transition-state theory on ωB97M-V//PBE0-D3(BJ) run on gas-phase reaction BiH2(OEt) → BiH + EtOH (remark: not checked against measurements; the products need a change of spin) finished: log10 of the high-pressure-limit rate constant in s⁻¹ at 200 °C = -3.7, log10 of the high-pressure-limit rate constant in s⁻¹ at 300 °C = -0.6, log10 of the high-pressure-limit rate constant in s⁻¹ at 400 °C = 1.5
transition-state theory on ωB97M(2)//PBE0-D3(BJ) run on gas-phase reaction Zr(MeCp)(OtBu)3 → Zr(MeCp)(OH)(OtBu)2 + Me2C=CH2 (remark: not checked against measurements) finished: log10 of the high-pressure-limit rate constant in s⁻¹ at 200 °C = -14.6, log10 of the high-pressure-limit rate constant in s⁻¹ at 300 °C = -9.7, log10 of the high-pressure-limit rate constant in s⁻¹ at 400 °C = -6.3
transition-state theory on ωB97M(2)//PBE0-D3(BJ) run on gas-phase reaction Si(NMe2)3(OEt) → SiH(NMe2)3 + MeCHO (remark: not checked against measurements) finished: log10 of the high-pressure-limit rate constant in s⁻¹ at 200 °C = -20.5, log10 of the high-pressure-limit rate constant in s⁻¹ at 300 °C = -14.6, log10 of the high-pressure-limit rate constant in s⁻¹ at 400 °C = -10.5
transition-state theory on ωB97M(2)//PBE0-D3(BJ) run on gas-phase reaction TiH(NMe2)3 → Ti(NMe2)2 + HNMe2 (remark: not checked against measurements; the saddle lies below the separated products; the program warned about an electronic state; the products need a change of spin) finished: log10 of the high-pressure-limit rate constant in s⁻¹ at 200 °C = -9.4, log10 of the high-pressure-limit rate constant in s⁻¹ at 300 °C = -5.4, log10 of the high-pressure-limit rate constant in s⁻¹ at 400 °C = -2.5
transition-state theory on ωB97M(2)//PBE0-D3(BJ) run on gas-phase reaction SiF3(NHtBu) → SiF3(NH2) + Me2C=CH2 (remark: not checked against measurements) finished: log10 of the high-pressure-limit rate constant in s⁻¹ at 200 °C = -18.1, log10 of the high-pressure-limit rate constant in s⁻¹ at 300 °C = -12.5, log10 of the high-pressure-limit rate constant in s⁻¹ at 400 °C = -8.6
transition-state theory on ωB97M-V//PBE0-D3(BJ) run on gas-phase reaction GeCl3(NEtMe) → GeHCl3 + MeN=CHMe (remark: not checked against measurements) finished: log10 of the high-pressure-limit rate constant in s⁻¹ at 200 °C = -17.5, log10 of the high-pressure-limit rate constant in s⁻¹ at 300 °C = -12.1, log10 of the high-pressure-limit rate constant in s⁻¹ at 400 °C = -8.3
transition-state theory on CCSD(T)//PBE0-D3(BJ) run on gas-phase reaction ZnCl(NHtBu) → ZnCl(NH2) + Me2C=CH2 (remark: not checked against measurements) finished: log10 of the high-pressure-limit rate constant in s⁻¹ at 200 °C = -17.9, log10 of the high-pressure-limit rate constant in s⁻¹ at 300 °C = -12.4, log10 of the high-pressure-limit rate constant in s⁻¹ at 400 °C = -8.6
transition-state theory on ωB97M-V//PBE0-D3(BJ) run on gas-phase reaction Te(OEt)2 → TeH(OEt) + MeCHO (remark: not checked against measurements) finished: log10 of the high-pressure-limit rate constant in s⁻¹ at 200 °C = -7.6, log10 of the high-pressure-limit rate constant in s⁻¹ at 300 °C = -3.9, log10 of the high-pressure-limit rate constant in s⁻¹ at 400 °C = -1.3